Simulation summary

Q: What does rMGGAC give for copper(II) selenide (CuSe) [No. 160]?
A: The D(E) averaged from about 0.2 eV below to about 0.2 eV above EF is 0.776 states/eV per atom.

Q: What does GGA-PBEsol give for W2CoNiAl4 [P4/mmm]?
A: The D(E) averaged from about 0.2 eV below to about 0.2 eV above EF is 0.385 states/eV per atom.